First-principles data

Compound; Space group; System; Functional; Remark; Result
Si; P63/mmc; prismatic stacking fault on (11-20), with a shift of 1/2[1-101], repeated every 31 Å; TASK on r2SCAN geometries; not checked against measurements; "theoretical band gap narrowing 0.083 eV; valence band edge relative to the perfect crystal's 0.051 eV; conduction band edge relative to the perfect crystal's -0.032 eV"
m-HfO2 (101) slab in vacuum (P21/c, 7 cation layers); -; pristine surface; r2SCAN+rVV10; not checked against measurements; "surface energy (mean of both faces) 2.12 J/m2; energy relative to the bulk monoclinic (P21/c) phase 771.6 meV per cation; magnitude of the difference between its faces' vacuum levels 0.00 eV"
gas-phase EI fragmentation IrFCl2 + e⁻ → [IrFCl]⁺ + Cl + 2e⁻; -; -; r2SCAN-D4//ωB97X-D3(BJ); not checked against measurements; thermochemical threshold energy at 0 K 12.74 eV
Ir_4 cluster on α-cristobalite SiO2(101) with 4.9 Si-CH3 groups per nm²; -; energetically preferred 3D or upright adsorption geometry; r2SCAN+rVV10; -; "shortest Ir-Ir distance within the cluster 2.28 Å; shortest distance to a surface O atom 2.15 Å; net Bader charge on the cluster -0.06 e; net Hirshfeld spin moment on the cluster 1.9 μB; adhesion energy against the free cluster frozen in this shape (positive if bound) 1.67 eV"
O2 adsorbed on Ru(0001) precovered with 1.3 chd per nm²; -; 1.59 nm² cell, chd: 1,3-cyclohexadiene; optB88-vdW//rev-vdW-DF2; "the same calculation in rev-vdW-DF2 missed its lab check on clean surfaces; an adsorbed state may be short-lived; the search may have missed a lower arrangement of the layer"; adsorption energy (negative if bound) -2.39 eV
am-InGaZnO4; -; "Zn atom (neighbours O at 1.97, 2.09, 2.13 and 2.16 Å; H at 1.65 Å; nearest metal Zn at 3.03 Å; 1.65 Å from the defect) at an O vacancy holding one H (charge +1; as H on metal; the missing O was bonded to 2 Ga and 1 Zn; nearest metals Zn at 2.2 Å, Ga at 2.2 Å, Ga at 2.4 Å, Zn at 2.8 Å and Ga at 3.2 Å)"; r2SCAN; "not checked against measurements; a learned potential made the glass; without the cell's charged background, about 0.2 eV higher per unit of positive charge; with the core hole its sign may differ"; "initial-state Zn 1s binding-energy shift (relative to its element's mean in the defect-free film) 0.11 eV; initial-state Zn 1s binding-energy shift (relative to the same atom without the defect) 0.53 eV"
α-AlF3(01-12) with an added AlF3 monomer; -; ligand transfer F* + Si(CH3)4 → CH3* + SiF(CH3)3, which hands CH3 to the added Al atom (originally bonded to 5 F), A = 1.92 nm² per surface cell; RPBE//r2SCAN+rVV10; "not checked against measurements; the product has a lower form"; "reaction energy (from the separated reactants to the separated products) 0.16 eV; desorption energy of the gaseous product 0.35 eV"
short-circuited MIM structure (insulator: wurtzite GaN(0001), electrodes: WSi2(110)); -; 8 cation planes thick, tetragonal WSi2 strained to fit the film, abrupt single-domain model; r2SCAN+rVV10; "not checked against measurements; the electrode is strained by up to 6.1%; an electrode reconstructed"; out-of-plane electric field in the film (negative if it opposes the polarization) 5.1 MV/cm
LuOs2Si2; I4/mmm, #139; -; RPBE; not checked against measurements; "ballistic conductance per area (across the (001) plane) 0.681 ×10¹⁵ S/m²; ballistic conductance per area (across the (100) plane) 0.594 ×10¹⁵ S/m²; ballistic conductance per area (across the (110) plane) 0.570 ×10¹⁵ S/m²; ballistic conductance per area (across the (101) plane) 0.619 ×10¹⁵ S/m²; ballistic conductance per area (across the (111) plane) 0.579 ×10¹⁵ S/m²; ballistic conductance per area (mean over all planes) 0.633 ×10¹⁵ S/m²"
ruthenium film strained to the in-plane lattice constant of bare, titanium-terminated TiN(111); -; -; r2SCAN+rVV10; "this method missed its lab check on wetting; the slab's magnetism may be an artefact"; "energy per atom to add monolayer 1 from the unstrained bulk metal (negative if it wets) -0.18 eV; energy per atom to add monolayer 2 from the unstrained bulk metal 0.97 eV; energy per atom to add monolayer 3 from the unstrained bulk metal 0.43 eV; change in surface energy from the first monolayer, against the bulk metal -0.37 J/m²; binding energy per atom of the first monolayer against free atoms (positive if bound) 6.85 eV"
bare TiN(100); -; "tricarbonyl(2,3-dimethylbutadiene)ruthenium adsorbed on a full inhibitor layer of ethanol (bound by EtOH → C2H5O* + ½ H2; 6.7 per nm²), less one molecule per cell,, 1.78 nm² cell, gas at 10 Pa"; transition-state theory on rev-vdW-DF2//r2SCAN+rVV10; "not checked against measurements; its electronic state is in doubt; with estimated vibrations"; log10 of the equilibrium fractional coverage by the intact molecule, ignoring reactions (250 °C) -10.5
amorphous In-Ga-Zn oxide (In:Ga:Zn = 1:3:6); -; "O atom (bonded to 1 Ga and 2 Zn; to 1 Ga and 3 Zn without the defect; 2.89 Å from the defect) at interstitial H (charge -1; as a hydroxyl; nearest metals Zn at 2.3 Å, Zn at 2.4 Å, Ga at 2.4 Å, Zn at 2.7 Å and Zn at 2.9 Å)"; HSE06 on r2SCAN geometries; "such values missed their lab check; a learned potential made the glass; metals trap two of the electrons, and in HSE06 such forms are almost never as stable as charge +1; the sign means little, as η is near 1"; quadrupole coupling C_Q of ¹⁷O -3.39 MHz
ordered Ge0.25Si0.75; P-4m2, #115; Pt substitutional on Ge (Pt_Ge), ordered alloy; G0W0 from r2SCAN + r2SCAN relaxation energies; "spin-orbit coupling matters here, and is left out; less sure for a partly filled d or f shell; not converged with the cell's size; not checked against measurements"; transition level above valence band (+1/0) 0.27 eV
Ta in bcc Mo at the Σ = 3 symmetric tilt boundary, GB plane (111), rotation axis [1-10]; -; area per solute atom of 0.69 nm²; PBEsol; only its sign in r2SCAN was checked against measurements; Rice-Wang change in the work of separation per solute atom (negative if embrittling) (solute at its most stable site on either fracture surface) -0.09 eV